Q: What does HSE06 give for a substitutional Rh impurity at the Al site in α-alumina (R-3c) (most favourable atomic arrangement for each defect charge) (remark: the supercell may bias an open shell's anisotropy; not checked against measurements)?
A: The slope of the formation energy with tensile biaxial strain in the (001) plane (charge -1, Fermi level at the valence band top) is -319 meV/%, the slope of the formation energy with tensile strain under uniaxial stress along [100] (charge -1, Fermi level at the valence band top, minimum over orientations) is -139 meV/% and the slope of the formation energy with tensile strain under uniaxial stress along [100] (charge -1, Fermi level at the valence band top, maximum over orientations) is -83 meV/%.

Task: estimate the r2SCAN+rVV10 result for HfCl4/InP(110), clean surface (associative (non-dissociative) adsorption at 0.68 nm⁻²) (remark: this method missed its lab check).
Answer: adsorption energy (negative if bound) -1.49 eV

Q: What does PBE0-D3(BJ)//ωB97X-D3(BJ) give for the dissociation of an isolated HfOI2 molecule into HfI2 and O⁻ upon capture of a free electron (remark: not checked against measurements)?
A: The thermochemical threshold energy at 0 K is 6.00 eV.

Q: What does transition-state theory on optB88-vdW//r2SCAN+rVV10 give for the reaction HfCp(NMe2)3 → C11H22HfN3* + H* (by C-H scission; HfCp(NMe2)3 = (cyclopentadienyl)tris(dimethylamido)hafnium) at a full inhibitor layer of 2,2,6,6-tetramethyl-3,5-heptanedione (enol) (bound by Hthd → C11H19O2* + ½ H2; 1.3 per nm²), less one molecule per cell, on bare W(110) (1.48 nm² cell, gas at 10 Pa) (remark: not checked against measurements; with estimated vibrations)?
A: The log10 of the net rate per site in s⁻¹, ignoring competing reactions (150 °C) is 4.1, the log10 of the net rate per site in s⁻¹, ignoring competing reactions (250 °C) is 4.1 and the log10 of the net rate per site in s⁻¹, ignoring competing reactions (350 °C) is 4.0.

Q: What does r2SCAN+rVV10 give for dimethylbis(methylcyclopentadienyl)hafnium adsorbed on a full inhibitor layer of acetic acid (bound by AcOH + NH2* → C2H3O2* + NH3; 4.3 per nm²), less one molecule per cell, on amorphous Si3N4 with 4.3 NH2 and 4.3 NH per nm² (1.16 nm² cell) (remark: crowded by its periodic images; one patch of a glass that a learned potential made; the slab has a lower form)?
A: The shortest distance from the molecule's H to an inhibitor's O is 2.29 Å, the height of the precursor's Hf above the undisturbed layer's top heavy atom is 1.8 Å and the net Bader charge of the adsorbed molecule is 0.02 e.

Q: What does CCSD(T)//ωB97X-D3(BJ) give for gaseous CClBr2I (name: dibromochloroiodomethane) (remark: not checked against measurements; the ion is at best metastable)?
A: The adiabatic ionization energy (the cation is rearranged) is 9.59 eV.

Q: What does ωB97M-V//ωB97X-D3(BJ) give for the gas-phase dissociative electron attachment e⁻ + InEt(hmds) → InEt + hmds⁻ (hmds: bis(trimethylsilyl)amido) (remark: not checked against measurements)?
A: The thermochemical threshold energy at 0 K is -0.48 eV.

Task: estimate the r²SCAN result for a vacancy of Mg next to interstitial H in MgO (Fm-3m) (in its lowest form at each charge) (remark: not checked against measurements).
Answer: lowest principal value of the elastic dipole (positive if it expands the crystal) (charge -1, Fermi level at the valence band top) 0.0 eV, middle principal value of the elastic dipole (positive if it expands the crystal) (charge -1, Fermi level at the valence band top) 3.6 eV and highest principal value of the elastic dipole (positive if it expands the crystal) (charge -1, Fermi level at the valence band top) 3.6 eV

Q: What does r2SCAN with semicore states give for a Ga atom (bonded to 4 O at 1.83 to 1.89 Å) in amorphous mixed oxide of indium, gallium and zinc in the atomic proportions 4:1:1 (quenched structure 3, no defects) (remark: such values missed their lab check; a learned potential made the glass)?
A: The quadrupole coupling C_Q of ⁷¹Ga is -9.8 MHz.

Q: What does rev-vdW-DF2//r2SCAN+rVV10 give for the reaction O-[C3H9Si]* + HfCp2Cl2 → O-Hf(C5H5)2Cl* + [C3H9Si]Cl (HfCp2Cl2 = dichlorobis(cyclopentadienyl)hafnium) at a full inhibitor layer of (dimethylamino)trimethylsilane (bound by SiMe3(NMe2) + H* → SiC3H9* + C2H7N; 2.8 per nm²), less one molecule per cell, on non-crystalline SiO2 with 4.1 surface OH groups per square nanometer (in-plane cell area 1.45 nm²) (remark: not checked against measurements; one patch of a glass that a learned potential made; the slab has a lower form)?
A: The reaction energy (from the separated reactants to the adsorbed products) is 1.10 eV and the reaction energy (from the separated reactants to the separated products) is -0.08 eV.

Task: estimate the r2SCAN on HSE06 geometries result for a Ti–vacancy defect pair (Ti_Ga–Va_Ga) in beta-gallium oxide (charge 0, spin 1, on the Ga site with 4 O at a mean 1.84 Å and the Ga site with 4 O at a mean 1.84 Å, about C2h symmetry, nucleus: Ti with 6 O at 1.96 to 1.97 Å, part of the defect, 3.71 Å from the atom with the most spin).
Answer: net spin on the atom (in its Voronoi cell) -0.001 electrons

Task: estimate the non-spin-polarized r2SCAN+rVV10//rev-vdW-DF2 in VASP result for the reaction MoCl4* + Si* → MoCl3* + SiCl* on tetragonal MoSi2(112) (remark: the same calculation in rev-vdW-DF2 missed its lab check; these minima needn't be the lowest).
Answer: forward barrier from the local minimum just before the transition state 0.779 eV and reverse barrier from the local minimum just after the transition state 0.556 eV

Task: estimate the r²SCAN result for an O vacancy holding one H in amorphous In-Ga-Zn oxide (In:Ga:Zn = 1:1:2) (charge +1, with H bonded to Ga at 1.65 Å, Zn at 1.87 Å, and 2.81 Å from the nearest O) (remark: a learned potential made the glass; this method's wavenumbers just missed their lab check).
Answer: highest harmonic wavenumber of H 1524 cm-1 and Bader charge of H -0.45 e

Task: estimate the transition-state theory on r2SCAN+rVV10 result for the reaction OH* + AcOH → OAc* + H2O (AcOH = acetic acid) on O-terminated TiN(111) with 1 ML O on the sites of the next N layer and H on 1/3 of the O atoms (supercell area 0.93 nm², p_gas = 10 Pa) (remark: this method missed its lab check on sticking probabilities; a lower path may exist; the saddle may be that of another motion).
Answer: Arrhenius activation energy of the reaction from the adsorbed state (250 °C) 2.57 eV, log10 of the prefactor of the reaction from the adsorbed state in s⁻¹ (250 °C) 12.2, log10 of the rate constant of the reaction from the adsorbed state in s⁻¹ (250 °C) -12.5, log10 of the reverse rate constant in s⁻¹ (250 °C) -10.0 and log10 of the reaction probability per collision (250 °C) -21.1

Q: What does PBE0-D3(BJ)//ωB97X-D3(BJ) give for the gas-phase abstraction Ir(MeCp)(cod) + H → Ir(cyclo[C(CH2)CHCHCHCH])(cod) + H2 (cod: 1,5-cyclooctadiene) (remark: the same calculation in ωB97M-V missed its lab check on activation energies)?
A: The activation enthalpy at 298 K (from separated reactants, doublet path) is 14.4 kJ/mol.

Task: estimate the ωB97M-V/SMD//B3LYP-D4 result for the cleavage of the Si–O bond by aqueous NH2O⁻ in the Si(OSiH3)2(OH)-OSiH3 cluster model of SiO2 (extra explicit waters: 3, etchant: 1 M, mechanism: associative) (remark: this method missed its lab check; B3LYP-D4 and ωB97M-V disagree, so the saddle may be misplaced; a lower path may exist).
Answer: Gibbs energy barrier at 25 °C (largest rise from the reactants or any minimum reached first) 62.6 kJ/mol, log10 of the Eyring rate per bond in s⁻¹ (25 °C, 1 mol/L of etchant) 1.8 and log10 of the second-order Eyring rate constant per bond in L mol⁻¹ s⁻¹ (25 °C, dilute limit) 6.7

Task: estimate the HSE06 result for interstitial H in amorphous In-Ga-Zn oxide (In:Ga:Zn = 10:1:1) (177-atom sample no. 6, Fermi level at the conduction band minimum, against ½H2) (remark: a learned potential made the glass; not checked against measurements; includes a lasting rearrangement of the glass).
Answer: formation energy at the most stable site (charge -1, as a hydroxyl beside two trapped electrons) 1.28 eV

Task: estimate the r2SCAN+rVV10 result for a pseudomorphic Rh overlayer on Pd(100) (2-monolayer film) (remark: the program warned about an electronic state; the slab's magnetism may be an artefact).
Answer: work function 4.94 eV, shortest distance from the first layer to substrate Pd 2.74 Å, Bader charge per atom of the first layer 0.10 e, magnitude of the top layer's Hirshfeld spin moment per atom 0.82 μB and top layer's d-band centre relative to the Fermi level -1.80 eV

Q: What does scalar-relativistic r2SCAN give for an isolated pair of neutral S and La atoms (lowest electronic state found, the interaction energy over the bare nuclei's repulsion) (remark: not checked against measurements)?
A: The screening function (0.25 Å apart) is 0.177, the screening function (0.3 Å apart) is 0.140, the screening function (0.35 Å apart) is 0.110, the screening function (0.4 Å apart) is 0.0880, the screening function (0.45 Å apart) is 0.0718 and the screening function (0.5 Å apart) is 0.0596.

Task: estimate the ωB97M-V//ωB97X-D3(BJ) result for the gas-phase dissociation TiCl4(PH3)⁻ → TiCl3(PH3) + Cl⁻ (remark: not checked against measurements; far from the other functionals).
Answer: dissociation energy at 0 K 2.52 eV

Q: What does HSE06 on r2SCAN+rVV10 geometries give for gallium-doped Hf0.5Zr0.5O2 in the polar Pca2_1 phase, Ga on 6.25% of cation sites with compensating V_O on 1.56% of O sites ((001) epitaxial film, +1% biaxial strain, alloy modeled by one Hf15Zr15Ga2O63 SQS, polarization reversal of 32 formula units along the lowest path found without constraints)?
A: The calculated band gap (at the transition state) is 5.01 eV.

Task: estimate the dielectric-dependent range-separated hybrid r2SCAN result for Si-substitutional Mg in freestanding ML MoSi2N4.
Answer: most stable charge with Fermi level in mid gap -1 e, highest stable charge 0.00 e and lowest stable charge -2 e

Task: estimate the r2SCAN+rVV10 result for Pca2₁ ZrO2 ((001) film, -1% biaxial strain, homogeneous switching via the tetragonal phase).
Answer: volume per cation site (at the transition state) 33.51 Å³ and calculated band gap (at the transition state) 4.74 eV

Task: estimate the binary-encounter-Bethe (BEB) theory on Hartree-Fock orbitals with an ωB97M-V threshold result for gaseous ZrCl4(CO) (name: carbonyltetrachlorozirconium) (remark: not checked against measurements; Hartree-Fock's electronic state may differ from DFT's).
Answer: total electron-impact ionization cross section at 100 eV 17.3 Å², total electron-impact ionization cross section at 200 eV 13.8 Å², total electron-impact ionization cross section at 500 eV 8.09 Å² and total electron-impact ionization cross section at 1000 eV 4.90 Å²

Q: What does r2SCAN+rVV10 give for isolated Ru atom on defective free-standing ML GaSe (one V_Se, upper face) (at the lowest-energy site)?
A: The height above the sheet's mid-plane is 0.10 Å, the Bader charge of Ru is -0.70 e, the Hirshfeld moment of Ru is 0.00 μB, the net spin moment is 0 μB, the shortest Ru-Ga distance is 2.38 Å and the shortest Ru-Se distance is 2.64 Å.

Task: estimate the GGA-PBEsol result for oxygen segregated at the Ir(111)∥TiN(001) coincidence interface (1.02 nm² of interface per solute atom, surface cell ratio 16:11, relative rotation 4.3°, residual TiN strain 3.6% / 0.3%) (remark: the same calculation in r2SCAN missed its lab check; an idealized interface, with no sites tried inside the TiN).
Answer: Rice-Wang change in the work of separation per solute atom (negative if embrittling) (solute on the TiN fracture surface) -2.09 eV

Task: estimate the transition-state theory on r2SCAN+rVV10 result for a single Mo adatom on the Ru(0001) surface (remark: this method missed its lab check on barriers).
Answer: rate per path of hopping in the easiest direction (25 °C) 210 s⁻¹, rate per path of hopping in the easiest direction (100 °C) 23000 s⁻¹, rate per path of hopping in the easiest direction (250 °C) 4.9e+06 s⁻¹ and rate per path of hopping in the easiest direction (400 °C) 9.5e+07 s⁻¹

Task: estimate the r2SCAN + T-matrix and Boltzmann transport result for a substitutional Na impurity at the Zn site in zinc oxide (charge state -1, free-carrier scattering neglected, defect concentration 1 × 10²⁰ cm⁻³, directionally averaged) (remark: this method missed its lab check on dopants that give free carriers; the defect's scattering is probably a little low).
Answer: lattice thermal conductivity at 200 K 61.8 W/(m K), lattice thermal conductivity at 400 K 28.8 W/(m K) and lattice thermal conductivity at 600 K 18.1 W/(m K)

Q: What does r²SCAN give for an H atom (neighbours Ga at 1.78 Å (which has 4 O), In at 1.85 Å (5 O); nearest O at 2.54 and 2.60 Å) at an O vacancy holding two H (charge 0; as two H on metals; the missing O was bonded to 1 In and 2 Ga; nearest metals Ga at 1.8 Å, In at 2.1 Å, Ga at 2.5 Å, Zn at 3.3 Å and Ga at 3.4 Å) in amorphous In-Ga-Zn oxide (In:Ga:Zn = 2:3:1) (remark: such values missed their lab check, which had only other elements; a learned potential made the glass)?
A: The quadrupole coupling C_Q of ²H is 0.062 MHz and the field-gradient asymmetry η is 0.25.

Task: estimate the HSE06 on r2SCAN geometries result for a Ga atom (neighbours O at 1.84, 1.88 and 1.91 Å; nearest metal Zn at 2.68 Å; 1.57 Å from the defect) with the most spin in its sphere at an O vacancy (charge +1; the missing O was bonded to 1 In, 1 Ga and 1 Zn; nearest metals Ga at 1.6 Å, Zn at 2.4 Å, In at 3.3 Å, Zn at 3.3 Å and Zn at 3.4 Å) in InGaZnO4 (amorphous, low density, 5.24 g/cm³) (remark: not checked against measurements; a learned potential made the glass; this method's Ga and In couplings were 30 to 70% too small in two measured radicals; the isotropic part lacks core polarization; this form is never the stable one in HSE06).
Answer: isotropic ⁶⁹Ga hyperfine coupling 2630 MHz, principal ⁶⁹Ga hyperfine value (smallest in size) 2551 MHz, principal ⁶⁹Ga hyperfine value (middle in size) 2557 MHz and principal ⁶⁹Ga hyperfine value (largest in size) 2782 MHz

Task: estimate the HSE06 on r2SCAN geometries result for an O atom (bonded to 4 Zn; 3.45 Å from the defect) at interstitial H (charge -1; as a hydroxyl; nearest metals Zn at 2.5 Å, Zn at 2.5 Å, Zn at 2.6 Å, Zn at 2.8 Å and Zn at 3.0 Å) in amorphous mixed oxide of indium, gallium and zinc in the atomic proportions 1:3:6 (remark: such values missed their lab check; a learned potential made the glass; it may ionize in a larger cell; metals trap two of the electrons, and in HSE06 such forms are almost never as stable as charge +1).
Answer: quadrupole coupling C_Q of ¹⁷O -2.50 MHz

Q: What does r2SCAN+rVV10 give for a short-circuited capacitor of tetragonal P4mm BaTiO3(001) with TiC(001) electrodes (16 cation planes thick, ending in TiO2 below and BaO above, rock-salt TiC strained to fit the film, abrupt single-domain model, polarized away from the top interface, at the interface that the polarization points toward) (remark: not checked against measurements; the electrode is strained by up to 8.2%)?
A: The areal density of contacts from the film's Ti to the electrode's C is 6.4 per nm², the shortest length of contacts from the film's Ti to the electrode's C is 2.04 Å, the mean length of contacts from the film's Ti to the electrode's C is 2.04 Å, the areal density of contacts from the film's O to the electrode's Ti is 12.7 per nm², the shortest length of contacts from the film's O to the electrode's Ti is 2.12 Å and the mean length of contacts from the film's O to the electrode's Ti is 2.13 Å.